First-principles data

surface step ZrCl4* + SiCl3* → ZrCl3* + SiCl4* at the Si-terminated (021) surface of ZrSi2 (axes c < a < b) by rev-vdW-DF2 (remark: close to its periodic image, so may depend on the cell's size; a lower path, on which other bonds change too, may exist; further bonds break past the saddle) → r(Zr···Cl) of the scissile bond in the transition structure 2.93 Å, chlorine-silicon distance in the activated complex (bond being formed) 2.17 Å, imaginary frequency of the transition state (magnitude, rigid slab) 33 cm⁻¹, net Bader charge of the adsorbate at the transition state -0.70 e, change in forward activation energy on including zero-point energy -0.01 eV
reaction Al(C2H5)2* + ZrCl4* → Al(C2H5)2Cl* + ZrCl3* on Al-terminated D023-ZrAl3(110) by rev-vdW-DF2 (remark: a reactant or product has no intact minimum) → r(Zr···Cl) of the scissile bond in the transition structure 4.40 Å, aluminum-chlorine distance in the activated complex (bond being formed) 3.05 Å, imaginary frequency of the transition state (magnitude, rigid slab) 67 cm⁻¹, net Bader charge of the adsorbate at the transition state -1.78 e